Simulation summary

Within r²SCAN, a Zn atom (bonded to 5 O; 3.71 Å from the defect) at interstitial H (charge -1; as H on metal; nearest metals Zn at 1.6 Å, Ga at 2.6 Å, Zn at 2.6 Å, Zn at 3.0 Å and Ga at 3.1 Å) in amorphous oxide of Ga and Zn in the atomic ratio 1:1 (remark: not checked against measurements; a learned potential made the glass; usually not the lowest form at this charge; without the cell's charged background, about 0.2 eV higher per unit of positive charge; with the core hole its sign may differ) is found to have an initial-state Zn 1s core-level shift (CLS) from the mean Zn binding energy in the defect-free film of -0.31 eV and an initial-state Zn 1s core-level binding energy shift relative to the same atom in the defect-free structure of 0.02 eV.

Within r²SCAN, a Zn atom (bonded to 3 O; 3.20 Å from the defect) at interstitial H (charge +1; as a hydroxyl; nearest metals Ga at 2.4 Å, Zn at 2.5 Å, Zn at 2.7 Å, Zn at 2.7 Å and Zn at 3.2 Å) in reduced-density amorphous InGaZnO4 (ρ = 4.75 g cm⁻³) (remark: not checked against measurements; a learned potential made the glass; without the cell's charged background, about 0.2 eV higher per unit of positive charge; with the core hole its sign may differ) is found to have an initial-state Zn 1s core-level shift (CLS) from the mean Zn binding energy in the defect-free film of 0.32 eV and an initial-state Zn 1s core-level binding energy shift relative to the same atom in the defect-free structure of 0.08 eV.

Within r²SCAN, a Zn atom (bonded to 4 O; 3.44 Å from the defect) at an O vacancy (charge +2; the missing O was bonded to 1 In and 2 Ga; nearest metals In at 2.2 Å, Ga at 2.2 Å, Ga at 2.3 Å, In at 3.4 Å and Zn at 3.4 Å) in amorphous In-Ga-Zn oxide (In:Ga:Zn = 2:3:1) (remark: not checked against measurements; a learned potential made the glass; without the cell's charged background, about 0.2 eV higher per unit of positive charge; with the core hole its sign may differ) is found to have an initial-state Zn 1s core-level shift (CLS) from the mean Zn binding energy in the defect-free film of 0.28 eV and an initial-state Zn 1s core-level binding energy shift relative to the same atom in the defect-free structure of 0.43 eV.

A Zn atom (bonded to 4 O; 3.07 Å from the defect) at an O vacancy holding one H (charge -1; as H on metal; the missing O was bonded to 2 In and 2 Zn; nearest metals Zn at 1.9 Å, In at 2.1 Å, In at 2.1 Å, Zn at 2.5 Å and In at 3.2 Å) in amorphous In-Ga-Zn oxide (In:Ga:Zn = 5:1:6) was studied in r²SCAN (remark: not checked against measurements; a learned potential made the glass; it may ionize in a larger cell; metals trap two of the electrons, and in HSE06 such forms are almost never as stable as charge +1; without the cell's charged background, about 0.2 eV higher per unit of positive charge; with the core hole its sign may differ), where its initial-state Zn 1s core-level shift (CLS) from the mean Zn binding energy in the defect-free film equals -0.18 eV and its initial-state Zn 1s core-level binding energy shift relative to the same atom in the defect-free structure equals -0.55 eV.

Within r²SCAN, a Zn atom (bonded to 3 O; 2.64 Å from the defect) at interstitial H (charge -1; as a hydroxyl; nearest metals Zn at 2.3 Å, Zn at 2.6 Å, Zn at 2.6 Å, In at 2.7 Å and Ga at 3.0 Å) in amorphous InGaZnO_x (In/Ga/Zn molar ratio 5/1/3) (remark: not checked against measurements; a learned potential made the glass; it may ionize in a larger cell; metals trap two of the electrons, and in HSE06 such forms are almost never as stable as charge +1; without the cell's charged background, about 0.2 eV higher per unit of positive charge; with the core hole its sign may differ) is found to have an initial-state Zn 1s core-level shift (CLS) from the mean Zn binding energy in the defect-free film of 0.81 eV and an initial-state Zn 1s core-level binding energy shift relative to the same atom in the defect-free structure of -0.15 eV.

Within r²SCAN, a Zn atom (bonded to 5 O; 3.92 Å from the defect) at an O vacancy (charge +2; the missing O was bonded to 1 In and 3 Zn; nearest metals Zn at 2.0 Å, Zn at 2.0 Å, Zn at 2.3 Å, In at 2.7 Å and In at 3.3 Å) in amorphous oxide of In and Zn in the atomic ratio 2:1 (remark: not checked against measurements; a learned potential made the glass; without the cell's charged background, about 0.2 eV higher per unit of positive charge; with the core hole its sign may differ) is found to have an initial-state Zn 1s core-level shift (CLS) from the mean Zn binding energy in the defect-free film of -0.47 eV and an initial-state Zn 1s core-level binding energy shift relative to the same atom in the defect-free structure of 0.14 eV.

A Zn atom (bonded to 4 O; 3.58 Å from the defect) at an O vacancy (charge +2; the missing O was bonded to 1 In and 2 Zn; nearest metals Zn at 2.2 Å, In at 2.6 Å, Zn at 2.9 Å, Zn at 3.2 Å and In at 3.2 Å) in amorphous InGaZnO_x (In/Ga/Zn molar ratio 3/1/2) was studied in r²SCAN (remark: not checked against measurements; a learned potential made the glass; without the cell's charged background, about 0.2 eV higher per unit of positive charge; with the core hole its sign may differ), where its initial-state Zn 1s core-level shift (CLS) from the mean Zn binding energy in the defect-free film equals 0.04 eV and its initial-state Zn 1s core-level binding energy shift relative to the same atom in the defect-free structure equals -0.03 eV.

Within r²SCAN, a Zn atom (bonded to 4 O; to 5 O without the defect; 2.42 Å from the defect) at interstitial H (charge -1; as a hydroxyl; nearest metals Zn at 2.4 Å, Zn at 2.4 Å, Zn at 2.5 Å, Ga at 2.8 Å and In at 3.0 Å) in amorphous InGaZnO_x (In/Ga/Zn molar ratio 1/1/2) (remark: not checked against measurements; a learned potential made the glass; it may ionize in a larger cell; metals trap two of the electrons, and in HSE06 such forms are almost never as stable as charge +1; without the cell's charged background, about 0.2 eV higher per unit of positive charge; with the core hole its sign may differ) is found to have an initial-state Zn 1s core-level shift (CLS) from the mean Zn binding energy in the defect-free film of 0.52 eV and an initial-state Zn 1s core-level binding energy shift relative to the same atom in the defect-free structure of 0.34 eV.

A Zn atom (bonded to 4 O; 3.73 Å from the defect) at an O vacancy holding one H (charge -1; as H on metal; the missing O was bonded to 4 In; nearest metals In at 1.9 Å, In at 2.4 Å, In at 2.7 Å, In at 2.9 Å and In at 3.5 Å) in amorphous InGaZnO_x (In/Ga/Zn molar ratio 2/1/1) was studied in r²SCAN (remark: not checked against measurements; a learned potential made the glass; it may ionize in a larger cell; metals trap two of the electrons, and in HSE06 such forms are almost never as stable as charge +1; without the cell's charged background, about 0.2 eV higher per unit of positive charge; with the core hole its sign may differ), where its initial-state Zn 1s core-level shift (CLS) from the mean Zn binding energy in the defect-free film equals -0.11 eV and its initial-state Zn 1s core-level binding energy shift relative to the same atom in the defect-free structure equals -0.18 eV.

A Zn atom (bonded to 4 O; 3.67 Å from the defect) at an O vacancy (charge 0; the missing O was bonded to 1 In and 3 Zn; nearest metals In at 1.5 Å, Zn at 1.7 Å, Zn at 2.4 Å, Zn at 2.4 Å and In at 3.4 Å) in amorphous oxide of In and Zn in the atomic ratio 1:1 was studied in r²SCAN (remark: not checked against measurements; a learned potential made the glass; with the core hole its sign may differ), where its initial-state Zn 1s core-level shift (CLS) from the mean Zn binding energy in the defect-free film equals 0.11 eV and its initial-state Zn 1s core-level binding energy shift relative to the same atom in the defect-free structure equals 0.05 eV.

A Zn atom (bonded to 4 O; 2.60 Å from the defect) at interstitial H (charge -1; as H on metal; nearest metals Zn at 1.7 Å, Zn at 1.7 Å, Zn at 2.6 Å, Zn at 2.6 Å and Zn at 2.7 Å) in amorphous oxide of In and Zn in the atomic ratio 1:3 was studied in r²SCAN (remark: not checked against measurements; a learned potential made the glass; usually not the lowest form at this charge; without the cell's charged background, about 0.2 eV higher per unit of positive charge; with the core hole its sign may differ), where its initial-state Zn 1s core-level shift (CLS) from the mean Zn binding energy in the defect-free film equals 0.07 eV and its initial-state Zn 1s core-level binding energy shift relative to the same atom in the defect-free structure equals -0.10 eV.

Within r²SCAN, a Zn atom (bonded to 4 O; to 5 O without the defect; 2.92 Å from the defect) at interstitial H (charge -1; as H on metal; nearest metals Ga at 1.6 Å, Ga at 2.4 Å, Zn at 2.4 Å, Ga at 2.8 Å and Zn at 2.9 Å) in amorphous InGaZnO_x (In/Ga/Zn molar ratio 1/3/2) (remark: not checked against measurements; a learned potential made the glass; usually not the lowest form at this charge; includes a lasting rearrangement of the glass; without the cell's charged background, about 0.2 eV higher per unit of positive charge; with the core hole its sign may differ) is found to have an initial-state Zn 1s core-level shift (CLS) from the mean Zn binding energy in the defect-free film of 0.02 eV and an initial-state Zn 1s core-level binding energy shift relative to the same atom in the defect-free structure of 0.54 eV.

Within r²SCAN, a Zn atom (bonded to 3 O; to 4 O without the defect; 1.78 Å from the defect) at an O vacancy (charge 0; the missing O was bonded to 1 In, 2 Ga and 1 Zn; nearest metals Ga at 1.6 Å, Ga at 1.7 Å, Zn at 1.8 Å, In at 2.8 Å and Ga at 3.2 Å) in amorphous InGaZnO_x (In/Ga/Zn molar ratio 1/3/6) (remark: not checked against measurements; a learned potential made the glass; with the core hole its sign may differ) is found to have an initial-state Zn 1s core-level shift (CLS) from the mean Zn binding energy in the defect-free film of 0.81 eV and an initial-state Zn 1s core-level binding energy shift relative to the same atom in the defect-free structure of 0.69 eV.

A Zn atom (bonded to 4 O; 3.72 Å from the defect) at an O vacancy holding two H (charge 0; as two H on metals; the missing O was bonded to 2 In and 2 Zn; nearest metals In at 2.2 Å, In at 2.2 Å, Zn at 2.6 Å, Zn at 3.1 Å and In at 3.7 Å) in amorphous InGaZnO_x (In/Ga/Zn molar ratio 2/1/2) was studied in r²SCAN (remark: not checked against measurements; a learned potential made the glass; with the core hole its sign may differ), where its initial-state Zn 1s core-level shift (CLS) from the mean Zn binding energy in the defect-free film equals 0.60 eV and its initial-state Zn 1s core-level binding energy shift relative to the same atom in the defect-free structure equals 0.13 eV.

Within r²SCAN, a Zn atom (bonded to 4 O; 3.28 Å from the defect) at an O vacancy (charge 0; the missing O was bonded to 1 In, 1 Ga and 1 Zn; nearest metals In at 1.9 Å, Zn at 2.0 Å, Ga at 2.0 Å, Zn at 3.2 Å and Zn at 3.3 Å) in amorphous InGaZnO_x (In/Ga/Zn molar ratio 1/1/4) (remark: not checked against measurements; a learned potential made the glass; it may ionize in a larger cell; with the core hole its sign may differ) is found to have an initial-state Zn 1s core-level shift (CLS) from the mean Zn binding energy in the defect-free film of 0.10 eV and an initial-state Zn 1s core-level binding energy shift relative to the same atom in the defect-free structure of 0.08 eV.

Within r²SCAN, a Zn atom (bonded to 4 O; 3.17 Å from the defect) at interstitial H (charge +1; as a hydroxyl; nearest metals Zn at 2.3 Å, Zn at 2.4 Å, Zn at 2.5 Å, Zn at 2.7 Å and Zn at 3.0 Å) in amorphous oxide of Ga and Zn in the atomic ratio 1:5 (remark: not checked against measurements; a learned potential made the glass; without the cell's charged background, about 0.2 eV higher per unit of positive charge; with the core hole its sign may differ) is found to have an initial-state Zn 1s core-level shift (CLS) from the mean Zn binding energy in the defect-free film of -0.34 eV and an initial-state Zn 1s core-level binding energy shift relative to the same atom in the defect-free structure of 0.04 eV.

A Zn atom (bonded to 5 O; 2.81 Å from the defect) (the lower in shift of 2 such) at interstitial H (charge +1; as a hydroxyl; nearest metals Zn at 2.4 Å, In at 2.8 Å, Zn at 2.8 Å, Zn at 2.8 Å and In at 2.9 Å) in amorphous oxide of In and Zn in the atomic ratio 1:5 was studied in r²SCAN (remark: not checked against measurements; a learned potential made the glass; includes a lasting rearrangement of the glass; without the cell's charged background, about 0.2 eV higher per unit of positive charge; with the core hole its sign may differ), where its initial-state Zn 1s core-level shift (CLS) from the mean Zn binding energy in the defect-free film equals -0.26 eV and its initial-state Zn 1s core-level binding energy shift relative to the same atom in the defect-free structure equals -0.02 eV.

Within r²SCAN, a Zn atom (bonded to 4 O; 2.51 Å from the defect) at interstitial H (charge +1; as a hydroxyl; nearest metals Zn at 2.5 Å, Zn at 2.7 Å, Zn at 2.8 Å, In at 2.9 Å and Ga at 3.6 Å) in amorphous In-Ga-Zn oxide (In:Ga:Zn = 4:2:3) (remark: not checked against measurements; a learned potential made the glass; without the cell's charged background, about 0.2 eV higher per unit of positive charge; with the core hole its sign may differ) is found to have an initial-state Zn 1s core-level shift (CLS) from the mean Zn binding energy in the defect-free film of 0.02 eV and an initial-state Zn 1s core-level binding energy shift relative to the same atom in the defect-free structure of 0.15 eV.

A Zn atom (bonded to 5 O; 4.00 Å from the defect) at an O vacancy (charge 0; the missing O was bonded to 3 In and 1 Ga; nearest metals Ga at 1.4 Å, In at 1.8 Å, In at 2.3 Å, In at 2.9 Å and Ga at 3.7 Å) in amorphous InGaZnO_x (In/Ga/Zn molar ratio 3/2/1) was studied in r²SCAN (remark: not checked against measurements; a learned potential made the glass; the structure isn't a minimum in HSE06; with the core hole its sign may differ), where its initial-state Zn 1s core-level shift (CLS) from the mean Zn binding energy in the defect-free film equals -0.05 eV and its initial-state Zn 1s core-level binding energy shift relative to the same atom in the defect-free structure equals 0.02 eV.